DFT results

a freestanding HfO$_{2}$ membrane with (100) faces and 6 cation layers, derived from the monoclinic P21/c polymorph (equilibrium in-plane lattice, per-area values based on the as-cut area, adsorbate-free) was studied in r2SCAN+rVV10 (remark: not checked against measurements), where its mean bond length of O bound to 2 cations (at the surface) equals 1.97 Å, its mean Bader charge of O bound to 2 cations (at the surface) equals -1.22 e, its mean bond length of O bound to 4 cations (at the surface) equals 2.23 Å and its mean Bader charge of O bound to 4 cations (at the surface) equals -1.38 e.

a free-standing (011) slab of polar orthorhombic (Pca21) Hf$_{0.5}$Zr$_{0.5}$O$_{2}$ with 8 cation layers (polar axis c, Hf and Zr in alternate planes, at -3% biaxial strain, with 1 × (OH⁻ added on the positive face and H⁺ added on the negative face) per 35 Å² cell) was studied in r2SCAN+rVV10 (remark: not checked against measurements), where its mean bond length of O bound to 2 cations (at the polarization's positive face) equals 1.97 Å, its mean Bader charge of O bound to 2 cations (at the polarization's positive face) equals -1.26 e, its mean bond length of O bound to 3 cations (at the polarization's positive face) equals 2.08 Å, its mean Bader charge of O bound to 3 cations (at the polarization's positive face) equals -1.29 e, its mean bond length of OH bound to 1 cation (at the polarization's positive face) equals 1.94 Å and its mean Bader charge of OH bound to 1 cation (at the polarization's positive face) equals -0.64 e.

a free-standing (111) film of 5 cation layers cut from polar orthorhombic (Pca21) ZrO2 (polar axis c, at +3% biaxial strain, bare) was studied in r2SCAN+rVV10 (remark: not checked against measurements), where its mean bond length of O bound to 2 cations (at the polarization's negative face) equals 2.03 Å, its mean Bader charge of O bound to 2 cations (at the polarization's negative face) equals -1.28 e, its mean bond length of O bound to 3 cations (at the polarization's negative face) equals 2.20 Å, its mean Bader charge of O bound to 3 cations (at the polarization's negative face) equals -1.35 e, its mean bond length of O bound to 4 cations (at the polarization's negative face) equals 2.23 Å and its mean Bader charge of O bound to 4 cations (at the polarization's negative face) equals -1.33 e.

a (001)-cut slab of θ-Al$_{2}$O$_{3}$ (C2/m) with 7 cationic layers and vacuum on both sides (hkl relative to a 11.8 Å × 2.9 Å × 5.6 Å cell, unpassivated) was studied in r2SCAN+rVV10 (remark: not checked against measurements), where its mean bond length of O bound to 2 cations (at the face with the lower vacuum level) equals 1.71 Å, its mean Bader charge of O bound to 2 cations (at the face with the lower vacuum level) equals -1.61 e, its mean bond length of O bound to 3 cations (at the face with the lower vacuum level) equals 1.79 Å and its mean Bader charge of O bound to 3 cations (at the face with the lower vacuum level) equals -1.68 e.

Within r2SCAN+rVV10, a substrate-free TiO$_{2}$ film (tetragonal rutile, P42/mnm) with (110) orientation and 6 layers of cations (pristine surface, (2×1) cell) (remark: not checked against measurements) is found to have a mean bond length of O bound to 2 cations (at the surface) of 1.82 Å, a mean Bader charge of O bound to 2 cations (at the surface) of -1.03 e, a mean bond length of O bound to 3 cations (at the surface) of 1.97 Å and a mean Bader charge of O bound to 3 cations (at the surface) of -1.21 e.